DFT results

When Al₂PtPd (P4/mmm) (same cell size and shape as Mg₂PtPd) is calculated with HSE12s, the DOS within ~0.2 eV of EF is 0.332 states/eV per atom and the average band velocity magnitude at EF is 9.030 10⁵ m/s.
We ran PBEsol+D3 on GaSeH (P1) (remark: without LO-TO splitting) and found that its ω_max(Γ) is 3514 1/cm.